{"formula": "triclinic NaPTeO₅", "sg": "P-1", "xc": "PET-MAD corrected by r2SCAN, by classical dynamics", "remark": "an upper limit", "log₁₀ of the sodium self-diffusion coefficient (or its upper limit) from molecular dynamics with a DFT-corrected interatomic potential at 600 K with 2% of Na sites vacant [cm²/s]": -7.71, "base-10 logarithm of the partial ionic conductivity of sodium at 600 K with 2% of Na sites unoccupied (value or upper bound) [log₁₀ of S/cm]": -3.28}
{"formula": "Na2Ba2UO2S4", "sg": "P-1", "xc": "PET-OMat corrected by r2SCAN, by classical dynamics", "remark": "an upper limit", "log₁₀ of the sodium self-diffusion coefficient (or its upper limit) from molecular dynamics with a DFT-corrected interatomic potential at 600 K with 2% of Na sites vacant [cm²/s]": -7.04, "base-10 logarithm of the partial ionic conductivity of sodium at 600 K with 2% of Na sites unoccupied (value or upper bound) [log₁₀ of S/cm]": -2.68}
{"formula": "monoclinic Na₅CaDy₃Cl₁₆", "sg": "P2", "case": "element: Na, temperature: 600, vacancies: 2", "xc": "PET-OMat corrected by r2SCAN+rVV10, by classical dynamics", "log₁₀ of the sodium self-diffusion coefficient (or its upper limit) from molecular dynamics with a DFT-corrected interatomic potential at 600 K with 2% of Na sites vacant [cm²/s]": -5.30, "base-10 logarithm of the partial ionic conductivity of sodium at 600 K with 2% of Na sites unoccupied (value or upper bound) [log₁₀ of S/cm]": -0.76, "Arrhenius barrier E_act for Na diffusion at a vacancy fraction of 2% on Na sites, by MD with a DFT-corrected force field [eV]": 0.32}
{"formula": "monoclinic NaDyCl₄", "sg": "P2/c", "case": "element: Na, temperature: 600, vacancies: 2", "xc": "PET-OMat corrected by r2SCAN+rVV10, by classical dynamics", "remark": "an upper limit", "log₁₀ of the sodium self-diffusion coefficient (or its upper limit) from molecular dynamics with a DFT-corrected interatomic potential at 600 K with 2% of Na sites vacant [cm²/s]": -7.62, "base-10 logarithm of the partial ionic conductivity of sodium at 600 K with 2% of Na sites unoccupied (value or upper bound) [log₁₀ of S/cm]": -3.18}
{"formula": "triclinic Na₄Mg₃Sb₂O₁₀", "sg": "P1", "case": "element: Na, temperature: 600, vacancies: 2", "xc": "PET-MAD corrected by r2SCAN, by classical dynamics", "log₁₀ of the sodium self-diffusion coefficient (or its upper limit) from molecular dynamics with a DFT-corrected interatomic potential at 600 K with 2% of Na sites vacant [cm²/s]": -7.13, "base-10 logarithm of the partial ionic conductivity of sodium at 600 K with 2% of Na sites unoccupied (value or upper bound) [log₁₀ of S/cm]": -1.91, "Arrhenius barrier E_act for Na diffusion at a vacancy fraction of 2% on Na sites, by MD with a DFT-corrected force field [eV]": 0.39}
{"formula": "Na3ErCl6", "sg": "P-3c1", "case": "element: Na, temperature: 600, vacancies: 2", "xc": "PET-OMat corrected by r2SCAN+rVV10, by classical dynamics", "log₁₀ of the sodium self-diffusion coefficient (or its upper limit) from molecular dynamics with a DFT-corrected interatomic potential at 600 K with 2% of Na sites vacant [cm²/s]": -5.75, "base-10 logarithm of the partial ionic conductivity of sodium at 600 K with 2% of Na sites unoccupied (value or upper bound) [log₁₀ of S/cm]": -0.69, "Arrhenius barrier E_act for Na diffusion at a vacancy fraction of 2% on Na sites, by MD with a DFT-corrected force field [eV]": 0.49}
{"formula": "natisite-type Na₂TiGeO₅", "case": "element: Na, temperature: 600, vacancies: 2", "xc": "PET-MAD corrected by r2SCAN, by classical dynamics", "remark": "an upper limit", "log₁₀ of the sodium self-diffusion coefficient (or its upper limit) from molecular dynamics with a DFT-corrected interatomic potential at 600 K with 2% of Na sites vacant [cm²/s]": -7.35, "base-10 logarithm of the partial ionic conductivity of sodium at 600 K with 2% of Na sites unoccupied (value or upper bound) [log₁₀ of S/cm]": -2.63}
{"formula": "monoclinic Na₃PO₄", "sg": "P2₁", "case": "element: Na, temperature: 600, vacancies: 2", "xc": "PET-MAD corrected by r2SCAN, by classical dynamics", "remark": "an upper limit", "log₁₀ of the sodium self-diffusion coefficient (or its upper limit) from molecular dynamics with a DFT-corrected interatomic potential at 600 K with 2% of Na sites vacant [cm²/s]": -6.56, "base-10 logarithm of the partial ionic conductivity of sodium at 600 K with 2% of Na sites unoccupied (value or upper bound) [log₁₀ of S/cm]": -1.38}
{"formula": "triclinic Na₇Dy₃Cl₁₆", "sg": "P-1", "case": "element: Na, temperature: 600, vacancies: 2", "xc": "PET-OMat corrected by r2SCAN, by classical dynamics", "log₁₀ of the sodium self-diffusion coefficient (or its upper limit) from molecular dynamics with a DFT-corrected interatomic potential at 600 K with 2% of Na sites vacant [cm²/s]": -5.27, "base-10 logarithm of the sodium ion conductivity (or its upper limit) at 600 K with 2% vacancies on the sodium sublattice from molecular dynamics using a DFT-corrected interatomic potential [S/cm]": -0.47, "Arrhenius barrier E_act for Na diffusion at a vacancy fraction of 2% on Na sites, by MD with a DFT-corrected force field [eV]": 0.45}
{"formula": "orthorhombic Na₂ZnO₂", "sg": "Pbcn", "case": "element: Na, temperature: 600, vacancies: 2", "xc": "PET-MAD corrected by r2SCAN, by classical dynamics", "remark": "perhaps an upper limit", "log₁₀ of the sodium self-diffusion coefficient (or its upper limit) from molecular dynamics with a DFT-corrected interatomic potential at 600 K with 2% of Na sites vacant [cm²/s]": -6.01}
{"formula": "tetragonal KNa₂RhH₄", "sg": "I4/m", "case": "element: Na, temperature: 600, vacancies: 2", "xc": "PET-MAD corrected by r2SCAN, by classical dynamics", "remark": "an upper limit", "log₁₀ of the sodium self-diffusion coefficient (or its upper limit) from molecular dynamics with a DFT-corrected interatomic potential at 600 K with 2% of Na sites vacant [cm²/s]": -7.22, "base-10 logarithm of the partial ionic conductivity of sodium at 600 K with 2% of Na sites unoccupied (value or upper bound) [log₁₀ of S/cm]": -2.52}
{"formula": "monoclinic Na₄BaO₃", "sg": "C2/m", "case": "element: Na, temperature: 600, vacancies: 2", "xc": "PET-MAD corrected by r2SCAN, by classical dynamics", "log₁₀ of the sodium self-diffusion coefficient (or its upper limit) from molecular dynamics with a DFT-corrected interatomic potential at 600 K with 2% of Na sites vacant [cm²/s]": -5.68, "base-10 logarithm of the partial ionic conductivity of sodium at 600 K with 2% of Na sites unoccupied (value or upper bound) [log₁₀ of S/cm]": -0.21, "Arrhenius barrier E_act for Na diffusion at a vacancy fraction of 2% on Na sites, by MD with a DFT-corrected force field [eV]": 0.25}